tetragonal GeO2(100) covered by Zn2SiO4(11-20)
functional: r²SCAN+rVV10
work of separation: 1.04 J/m²
shortest distance across: 1.81 Å
interface dipole: -0.02 eV

Ca(111) on LaScO3(001) (orthorhombic perovskite structure)
functional: r²SCAN+rVV10
remark: this method failed a lab check: a work of adhesion's change between two substrates
work of separation: 1.31 J/m²
work of adhesion (at most twice the metal's surface energy): 1.12 J/m²
contact angle: 0 degrees

NdS(100)/KNiF3(100) interface
functional: r²SCAN+rVV10 with HSE06 band edges
remark: this method failed a lab check: a barrier's change between two metals on one substrate; 4f levels left out
electron barrier: 1.54 eV
hole barrier: 4.71 eV

crystalline HfWN2/a-ZrO2, with 4.5 O/nm² at the interface
functional: r²SCAN
remark: a learned potential made the glass
work function of the parted electrode: 5.718 eV

Co(10-10)/GaSe monolayer contact
functional: r²SCAN+rVV10
unrelaxed work of separation: 0.815 J/m²
spacing: 2.264 Å
work function of the contact: 4.836 eV
change of vacuum level on adding the sheet: -0.731 eV

O_i at the NiSi2(111)/Si(111) interface, type B, areal density 1.95 × 10¹⁴ cm⁻²
functional: r²SCAN
remark: an idealized interface; this method failed its lab check
electron barrier: 0.67 eV
hole barrier: 0.11 eV

Cr5B3(112) covered by TiGe2(111)
functional: r²SCAN+rVV10
work of separation: 4.13 J/m²
shortest distance across: 2.25 Å
contact potential: -0.59 eV

Ta(100) covered by trigonal SiO2(01-11)
functional: r²SCAN+rVV10
remark: carriers leaked into the film; an idealized interface; this method failed its lab check
inverse interface capacitance with frozen ions: -1.3 m²/F
added equivalent oxide thickness with frozen ions: -0.5 Å